[PBEsol+SOC] tetragonal BaYCo4P4 in #123: density of states within about 0.2 eV of the Fermi level = 0.745 states/eV per atom
[HSE06 hybrid DFT] Sc2O, (101) film, about 12 Å thick: density of states within about 0.2 eV of the Fermi level = 0.527 states/eV per atom
[r2SCAN meta-GGA] TaIr in P4/mmm, (110) surface, 10.1 Å film: density of states within about 0.2 eV of the Fermi level = 1.006 states/eV per atom
[DFT-LDA] AuZn2Ga in P4/mmm, (110) surface, 9.8 Å film: density of states within about 0.2 eV of the Fermi level = 0.257 states/eV per atom
[DFT (PBEsol)] B19 VPt in #51: density of states within about 0.2 eV of the Fermi level = 0.961 states/eV per atom, mean Fermi velocity = 3.206 10⁵ m/s
[r2SCAN meta-GGA] monoclinic Hf2Se3 in #15, (010) surface plane, 22.3 Å thin film: density of states within about 0.2 eV of the Fermi level = 0.477 states/eV per atom
[DFT-LDA] Se in Pm-3m, (111) surface, 16.1 Å film (remark: doubtful): density of states within about 0.2 eV of the Fermi level = 0.548 states/eV per atom
[rMS-RPBEl] tetragonal LaCr2P2 in #139: density of states within about 0.2 eV of the Fermi level = 0.834 states/eV per atom, spin polarisation near the Fermi level = 36.58 %, largest spin moment on one atom = 1.245 μB
[r2SCAN+D3(BJ)-ATM+SOC] cubic PdHg in #198, (001) surface plane, 5.2 Å thin film (remark: doubtful): density of states within about 0.2 eV of the Fermi level = 0.360 states/eV per atom
[HSE06 hybrid DFT] cubic BaPdGe in #198, (001) surface plane, 10.1 Å thin film: density of states within about 0.2 eV of the Fermi level = 0.537 states/eV per atom
[optPBE-vdW] hexagonal MgScNi in #189, (10-10) surface plane, 18.2 Å thin film: density of states within about 0.2 eV of the Fermi level = 0.865 states/eV per atom
[r2SCAN meta-GGA] Pt4Cu3Al3 in P3m1, (11-20) surface, 6.2 Å film (remark: doubtful): density of states within about 0.2 eV of the Fermi level = 0.378 states/eV per atom
[rev-vdW-DF2] orthorhombic Al2B3As3Sb2 in #44: density of states within about 0.2 eV of the Fermi level = 0.075 states/eV per atom
[HSE12s] tetragonal ScZr2Ni2 in #127, (100) surface plane, 7.3 Å thin film: density of states within about 0.2 eV of the Fermi level = 0.714 states/eV per atom
[r2SCAN+SOC] LuSn2, (001) film, about 8 Å thick, with Y for the outermost Lu (remark: doubtful): density of states within about 0.2 eV of the Fermi level = 0.455 states/eV per atom
[r2SCAN meta-GGA] tetragonal BaCaGa in #129, (101) surface plane, 17.2 Å thin film: density of states within about 0.2 eV of the Fermi level = 1.519 states/eV per atom
[r2SCAN meta-GGA] CSi7 in C2/m, (100) surface, 3.7 Å film: density of states within about 0.2 eV of the Fermi level = 0.400 states/eV per atom
[DFT (PBEsol)] monoclinic Ti2CoIn in #12, (110) surface plane, 9.0 Å thin film: density of states within about 0.2 eV of the Fermi level = 0.905 states/eV per atom
[DFT (PBEsol)] HfGeTe, (100) film, about 10 Å thick: density of states within about 0.2 eV of the Fermi level = 0.324 states/eV per atom
[MS-B86bl] tetragonal YCo2Si2 in #139, (100) surface plane, 3.8 Å thin film: density of states within about 0.2 eV of the Fermi level = 0.882 states/eV per atom
[HSE06 hybrid DFT] orthorhombic V4WRu in #65, (100) surface plane, 6.3 Å thin film: density of states within about 0.2 eV of the Fermi level = 0.808 states/eV per atom
[HSEsol] Pt2AgB in P21/m, (110) surface, 12.5 Å film: density of states within about 0.2 eV of the Fermi level = 0.230 states/eV per atom
[DFT (PBEsol)] SrNiAl2 in Cmcm: density of states within about 0.2 eV of the Fermi level = 0.500 states/eV per atom, shear modulus (Hill average) = 40.04 GPa, Young's modulus (Hill average) = 97.98 GPa, Poisson's ratio (Hill average) = 0.223, longitudinal speed of sound in a polycrystal = 5.230 km/s, transverse speed of sound in a polycrystal = 3.121 km/s
[DFT (PBEsol)] monoclinic Ti3GaC in #12, (110) surface plane, 5.9 Å thin film: density of states within about 0.2 eV of the Fermi level = 0.776 states/eV per atom
[r2SCAN+D3(BJ)] monoclinic VMoNbS6 in #8, freestanding sheet, number of layers: 2: density of states within about 0.2 eV of the Fermi level = 0.356 states/eV per atom
[r2SCAN meta-GGA] tetragonal Ti5NiGa4 in #123: density of states within about 0.2 eV of the Fermi level = 0.747 states/eV per atom
[DFT (PBEsol)] rhombohedral W6Ag in #148, (10-10) surface plane, 3.4 Å thin film: density of states within about 0.2 eV of the Fermi level = 1.020 states/eV per atom
[DFT (PBEsol)] hexagonal SmPdZn in #189 (remark: doubtful): density of states within about 0.2 eV of the Fermi level = 3.590 states/eV per atom
[HSE06 hybrid DFT] westerveldite (FeAs) (remark: not the ground state): density of states within about 0.2 eV of the Fermi level = 0.347 states/eV per atom, spin polarisation near the Fermi level = -8.84 %, largest spin moment on one atom = 2.245 μB [measured: ordered moment = 0.5 μB (MnP type, for Fe, double helix magnetic order)]
[optB88-vdW] tetragonal Nb8In in #139, (110) surface plane, 13.9 Å thin film: density of states within about 0.2 eV of the Fermi level = 1.182 states/eV per atom
[DFT-LDA] tetragonal La4Sc in #139, (101) surface plane, 7.2 Å thin film: density of states within about 0.2 eV of the Fermi level = 1.729 states/eV per atom
[DFT (PBEsol)] tetragonal Ca5ZnIn4 in #123, (110) surface plane, 8.0 Å thin film (remark: doubtful: the cells may differ in a second way, such as a distortion that only some of them made, so their differences needn't come from the stated change): density of states within about 0.2 eV of the Fermi level = 0.748 states/eV per atom